r2SCAN with half a core hole gives an O atom (neighbours Ga at 1.90 Å (which has 4 O), In at 2.20 Å (7 O), In at 2.21 Å (6 O), In at 2.57 Å (6 O); 3.27 Å from the defect) at an O vacancy (charge 0; the missing O was bonded to 2 Ga and 1 Zn; nearest metals Ga at 1.4 Å, Zn at 1.4 Å, Ga at 2.1 Å, Zn at 3.5 Å and Zn at 3.6 Å) in amorphous InGaZnO4 (cooled at 3 K/ps) (1 eV broadening, energy scale calibrated to ZnO's measured peak) (remark: such values missed their lab check; a learned potential made the glass) a photon energy at which the O K-edge absorption cross section first reaches 0.25 Mb of 531.64 eV, a spectral centroid Ec of the oxygen K-edge absorption in the range 528 to 548 eV of 538.35 eV, a position of the 1st of 2 absorption peaks at the O K edge of 533.1 eV and a photon energy of O K-edge absorption peak 2 of 2 of 538.6 eV.
r2SCAN-D4/SMD//B3LYP-D4 with no outer waters and a literature proton hydration energy gives the aqueous half-reaction [Co(NO3)(H2O)5]²⁺ + e⁻ ⇌ [Co(NO3)(H2O)5]⁺ (ligand, in any protonation state: nitrate) (remark: the same calculation in ωB97M-V/SMD missed its lab check; the method's mean absolute error on like measurements is 0.26 V) a standard redox potential (vs. SHE) of 1.75 V.